Simulation summary

r2SCAN predicts that tetragonal Sr2GaNbO6 (strontium gallium niobium oxide) (I4/m) has an energy of formation of -2.98 eV per atom.

r2SCAN+SOC predicts that tetragonal intermetallic HfPd2Cu (I4/mmm) has an energy of formation of -0.65 eV per atom.